First-principles data

Calculations on a surface Cu atom (bonded to H and 7 Cu, and to Si of the adsorbate; 0.1 Å above the adsorbate-free surface's top heavy atom; one of 3 alike) beside the adsorbed product of the step SiH4 → SiH3* + H* on clean Cu(110) surface (coverage 0.93 × 10¹⁴ cm⁻²) with r2SCAN ΔSCF on r2SCAN+rVV10 geometries (remark: its lab check passed, but had no case like this; the product may have lower forms) yield a Cu 2p3/2 binding energy (referenced to the Fermi level, calibrated to one measured line) of 933.03 eV, a ΔEB(Cu 2p3/2) relative to the substrate line of 0.23 eV, an initial-state contribution to the Cu 2p3/2 core-level shift relative to the substrate peak of 0.18 eV and a final-state term of ΔEB(Cu 2p3/2) relative to the substrate peak of 0.05 eV.